Sc2HfTiN4 in P2/m by r2SCAN => formation enthalpy -2.08 eV per atom
rhombohedral NaAg2CrBr6 in No. 146 by r2SCAN+U+rVV10 => formation enthalpy -0.88 eV per atom
rhombohedral Na5HF4 in No. 166 by r2SCAN => formation enthalpy -2.42 eV per atom
Ca3Fe7Si6O24 in P1 by r2SCAN+U => formation enthalpy -2.60 eV per atom
orthorhombic MgRhPt2 in No. 65 by r2SCAN => formation enthalpy -0.52 eV per atom
Ra3Sc2O5F2 in I4/mmm by r2SCAN => formation enthalpy -3.56 eV per atom
hexagonal ordered Mg0.5Zn1.5Cu in No. 194 by r2SCAN => formation enthalpy -0.08 eV per atom
PrVGe3 in P63/mmc by r2SCAN => formation enthalpy -0.57 eV per atom
Sc3HfSi8 in Pmm2 by r2SCAN => formation enthalpy -0.53 eV per atom
rhombohedral BaSrRhIn in No. 160 by r2SCAN+rVV10 => formation enthalpy -0.36 eV per atom
CuVO3 in Im-3 by r2SCAN => formation enthalpy -1.84 eV per atom
hexagonal Hf3CuAu2Zn3 in No. 189 by r2SCAN => formation enthalpy -0.39 eV per atom
cubic K2LiFeCl6 in No. 225 by r2SCAN+U => formation enthalpy -1.75 eV per atom
tetragonal K3Sr2Cl7 in No. 139 by r2SCAN+rVV10 => formation enthalpy -2.48 eV per atom
cubic LiTiCoSn in No. 216 by r2SCAN => formation enthalpy -0.38 eV per atom
C10H10Cl6N2Os in Ibam by r2SCAN+rVV10 => formation enthalpy -0.28 eV per atom
rhombohedral Y2SnAt2 in No. 166 by r2SCAN+rVV10 => formation enthalpy -1.17 eV per atom
C5H4Br2S4 in P21/c by r2SCAN+rVV10 => formation enthalpy 0.09 eV per atom
Hf3Zr3GeSb2 in P-62m by r2SCAN => formation enthalpy -0.65 eV per atom
orthorhombic YNiGaAl3 in No. 63 by r2SCAN => formation enthalpy -0.59 eV per atom
triclinic C12H16MoO7P in No. 2 by r2SCAN+rVV10 => formation enthalpy -0.44 eV per atom
triclinic C15H13ClN2O2S in No. 2 by r2SCAN+rVV10 => formation enthalpy -0.14 eV per atom
AgBiMgTe3 in P21/m by r2SCAN+rVV10 => formation enthalpy -0.38 eV per atom
tetragonal V2MnCo9 in No. 123 by r2SCAN => formation enthalpy -0.01 eV per atom